Simulation summary

Formula & Symmetry & System & Functional & Remark & Result \\
\hline
Ru2FeAl & R-3m & Hf substituting for Fe, 1 in 8 & rev-vdW-DF2 & - & density of states within about 0.4 eV of the Fermi level 0.718 states/eV per atom; spin polarisation near the Fermi level 2.37 %; net spin moment of the cell 3.074 μB; largest spin moment on one atom 2.633 μB \\
Al$_2$CN$_3$O$_2$Ti$_8$ & Cm & - & HSEsol & - & density of states within about 0.4 eV of the Fermi level 0.306 states/eV per atom \\
FeGa$_2$MnPt$_2$Ti$_2$ & P$\bar{4}$m2 & iridium-on-platinum substitution (site 2 of 2), 1 in 8 & MS1 & - & density of states within about 0.4 eV of the Fermi level 0.641 states/eV per atom; spin polarisation near the Fermi level -14.89 %; net spin moment of the cell 18.67 μB; largest spin moment on one atom 3.822 μB \\
ordered NbS$_{0.5}$Se$_{0.5}$Te & P3m1 & neutral selenium vacancy defect, 24-atom cell & r2SCAN-L & doubtful: the cells may differ in a second way, such as a distortion that only some of them made, so their differences needn't come from the stated change & density of states within about 0.4 eV of the Fermi level 0.537 states/eV per atom \\
TaNb14Mo & P4/mmm & - & r²SCAN & - & density of states within about 0.4 eV of the Fermi level 1.305 states/eV per atom \\
CGe$_6$Si$_6$Sn & Cm & phosphorus-on-germanium substitution (site 6 of 6), 1 in 18 & GFN1-xTB (tight binding) & - & density of states within about 0.4 eV of the Fermi level 0.103 states/eV per atom \\
PtRh$_7$ & Fm$\bar{3}$m & nickel-on-platinum substitution, 1 in 4 & r²SCAN & - & density of states within about 0.4 eV of the Fermi level 1.385 states/eV per atom \\
Hg$_3$PbTe$_4$ & Pm$\bar{3}$m & - & MS2 & - & density of states within about 0.4 eV of the Fermi level 0.468 states/eV per atom \\
B$_6$C & R$\bar{3}$m & germanium-on-boron substitution (next to 1 C), 1 in 48 & PBEsol & - & density of states within about 0.4 eV of the Fermi level 0.091 states/eV per atom \\
ScAu2Al & Fm-3m & Pb substituting for Al, 1 in 8 & LDA & - & density of states within about 0.4 eV of the Fermi level 0.395 states/eV per atom \\
P$_2$SbSr$_4$ & I$\bar{4}$2d & indium-on-antimony substitution, 1 in 4 & r2SCAN+rVV10 & - & density of states within about 0.4 eV of the Fermi level 0.308 states/eV per atom \\
orthorhombic dicobalt silicide & - & iron-on-silicon substitution, 1 in 8 & SOGGA & - & density of states within about 0.4 eV of the Fermi level 0.987 states/eV per atom; spin polarisation near the Fermi level -12.65 %; net spin moment of the cell 10.99 μB; largest spin moment on one atom 2.558 μB \\
Mo3VS5Se3 & P3m1 & - & LDA & - & density of states within about 0.4 eV of the Fermi level 0.182 states/eV per atom; spin polarisation near the Fermi level -9.76 %; largest spin moment on one atom 0.734 μB \\
Ca$_2$Cu$_3$O$_6$Sr & C2/m & - & PBEsol & - & density of states within about 0.4 eV of the Fermi level 0.194 states/eV per atom; shear modulus (Hill average) 70.83 GPa; Young's modulus (Hill average) 179.7 GPa; highest zone-centre vibration of the computed cell 570.0 cm⁻¹; energy of mixing from SrCuO2 and CaCuO2 in the P4/mmm structure 8.557 meV/atom; Poisson's ratio (Hill average) 0.268 \\
OZr$_3$ & P6$_3$22 & zinc-on-zirconium substitution, 1 in 18 & PBEsol & - & density of states within about 0.4 eV of the Fermi level 0.694 states/eV per atom \\
Y4Zn3Al & Pmmm & Zr substituting for Y (next to 2 Al and 6 Zn), 1 in 16 & HSE12s & - & density of states within about 0.4 eV of the Fermi level 0.596 states/eV per atom \\